* sodium strontium bismuth phosphide (Na$_{3}$Sr$_{3}$Bi$_{2}$P) (No. 189): DFT-HSE06 calculated band gap E$_{g}$ 1.14 eV
* CuBa$_{2}$AsP (No. 36): r²SCAN+rVV10 calculated band gap E$_{g}$ 0.00 eV